| Crystal | Symmetry | Functional | Theoretical min. direct gap [eV] |
|---|---|---|---|
| stannite Cu2HgSiTe4 | I-42m | DFT-r2SCAN | 0.316 |